DFT results

rhombohedral potassium lanthanum silver sulfide (KLa2AgS4) (R3m, no. 160)
functional: DFT (r2SCAN)
calculated density: 4.17 g/cm3
E_compound − E_competing phases: 40 meV/atom
E_coh: 4.81 eV per atom

tetragonal lutetium hafnium hydride (LuHfH4) (P4/mmm, no. 123)
functional: r²SCAN+rVV10
calculated density: 10.63 g/cm3
E_compound − E_competing phases: -12 meV/atom
E_coh: 4.12 eV per atom
DOS at the Fermi level: 0.12 per eV per atom

tetragonal Mg-Ti-Mo-Cu compound MgTi3Mo2Cu2 (P4/mmm, no. 123)
functional: DFT (r2SCAN)
calculated density: 6.56 g/cm3
E_compound − E_competing phases: 52 meV/atom
E_coh: 4.42 eV per atom
DOS at the Fermi level: 0.89 per eV per atom

orthorhombic Pu-Mg-Ni compound PuMgNi (Cmcm, no. 63)
functional: DFT (r2SCAN)
calculated density: 8.59 g/cm3
E_compound − E_competing phases: 45 meV/atom
E_coh: 3.34 eV per atom
DOS at the Fermi level: 1.24 per eV per atom

orthorhombic Cd2GeO4 (Pna21, no. 33)
functional: r²SCAN+rVV10
calculated density: 6.61 g/cm3
E_compound − E_competing phases: 23 meV/atom
E_coh: 4.17 eV per atom
experiment: Cd2GeO4 (olivine, Pnma): density 6.4 g/cm³ (direct density measurement)

Pt3Sn (I4/mmm)
functional: DFT (r2SCAN)
calculated density: 17.84 g/cm3
E_coh: 5.38 eV per atom
DOS at the Fermi level: 0.878 per eV per atom

rhombohedral silver tantalum oxide (AgTaO3) (R-3c, no. 167)
functional: DFT (r2SCAN)
calculated density: 9.23 g/cm3
E_compound − E_competing phases: -1 meV/atom
E_coh: 6.10 eV per atom
experiment: AgTaO3 (perovskite type): density 9.244 g/cm³ (X-ray cell volume)

NaCl-type NpSb
functional: DFT (r2SCAN)
calculated density: 9.28 g/cm3
E_compound − E_competing phases: -84 meV/atom
E_coh: 4.43 eV per atom
DOS at the Fermi level: 0.19 per eV per atom